First-principles data

CuCaSb (P63/mmc), (11-20) face, 4.4 Å film by r²SCAN => ionization potential (IP) 4.3 eV
RhAgRb2Cl6, (10-10)-cut slab, about 12 Å thick (on the ordered crystal's own axes), with K for the outermost Rb by r²SCAN => ionization potential (IP) 5.3 eV
UO2F2 (uranyl difluoride), ultrathin sheet by r²SCAN => ionization potential (IP) 9.2 eV
Sn2GeSi (I-42d), (110) surface, 4.3 Å film, hydrogen-capped by r²SCAN => ionization potential (IP) 5.1 eV
Sc2Se3 (scandium(III) selenide) (R-3m), ultrathin sheet, 2 layers by rVV10 => ionization potential (IP) 6.4 eV
MgTe (magnesium telluride) (R-3m), ultrathin sheet, 3 layers by LDA => ionization potential (IP) 5.7 eV
NaAgN2O4 (Fdd2), (100) surface, 7.7 Å film by r²SCAN => ionization potential (IP) 5.8 eV
EuH2 (europium(II) hydride) (Pnma), (010) face, 3.6 Å film by r²SCAN => ionization potential (IP) 2.3 eV
Ba2HgSbBi (Cmc21), (100) face, 9.8 Å film by SG4 => ionization potential (IP) 3.6 eV
CsK2OsO4 (I-4m2), (100) surface, 6.4 Å film by HSE => ionization potential (IP) 3.5 eV
LaPtSbO6 (P312), (11-20) surface, 10.5 Å film by r²SCAN => ionization potential (IP) 6.1 eV
Zn2SnCdTe4 (I-4), (100) face, 16.3 Å film by HSE => ionization potential (IP) 5.5 eV
brookite titania, (010) face, 13.8 Å film by GGA-PBEsol => ionization potential (IP) 7.8 eV; vs measured: TiO2 (anatase, I41/amd): ionisation energy 7.3 eV (valence band maximum relative to vacuum)
Cu2SiS3 (Imm2), (100) surface, 10.9 Å film by r²SCAN => ionization potential (IP) 5.4 eV
Zn2MgTe3 (I-4m2), (100) face, 8.7 Å film by GGA-PBEsol => ionization potential (IP) 5.4 eV
BaH2TeO2F4 (Pmn21), (100) face, 8.2 Å film by PBEsol+D3(BJ) => ionization potential (IP) 7.0 eV
HfTe5 (hafnium pentatelluride) (Cm), ultrathin sheet, 3 layers by rVV10 (remark: doubtful) => ionization potential (IP) 4.7 eV
Cs2CrF6, (110) film, about 13 Å thick, with H for the outermost F by HSE => ionization potential (IP) 6.9 eV
Sr2SnS3 (C2/c), (001) surface, 15.9 Å film by GGA-PBEsol => ionization potential (IP) 3.6 eV
ScSbTe3 (Pnma), (010) surface, 4.2 Å film by GGA-PBEsol => ionization potential (IP) 5.5 eV
BaHOCl (Pnma), (010) face, 9.5 Å film by HSE => ionization potential (IP) 6.7 eV
RbKZn2P2 (P-3m1), (11-20) surface, 10.1 Å film by LDA => ionization potential (IP) 3.6 eV
GaTaO4 (gallium tantalate) (Pbcn), (010) face, 17.4 Å film by r²SCAN => ionization potential (IP) 7.3 eV
Zr2HfS6 (P-3m1), (11-20) face, 7.0 Å film by HSE => ionization potential (IP) 6.3 eV
ilmenite-type sodium manganese trichloride, (10-11) face, 16.2 Å film by r²SCAN => ionization potential (IP) 5.9 eV
Ge3Si (Pmm2), (010) surface, 6.5 Å film, hydrogen-capped by GGA-PBEsol => ionization potential (IP) 4.5 eV
WMnBaO6 (P312), (11-20) face, 5.1 Å film by r²SCAN => ionization potential (IP) 6.6 eV
LiCaSb (Pnma), (001) surface, 16.4 Å film by LDA => ionization potential (IP) 2.8 eV
AlLiRb2H6 (Fm-3m), (110) face, 8.4 Å film by r²SCAN+D4+SOC => ionization potential (IP) 4.5 eV
ordered GaAs0.4Sb0.6 (I-4m2), (100) face, 4.2 Å film by GGA-PBEsol => ionization potential (IP) 4.7 eV
SrSO3 (strontium sulfite) (P21/m), (010) face, 10.5 Å film by r²SCAN => ionization potential (IP) 6.0 eV
orthorhombic BFO, (001) face, 5.4 Å film by r²SCAN (remark: not the ground state) => ionization potential (IP) 4.5 eV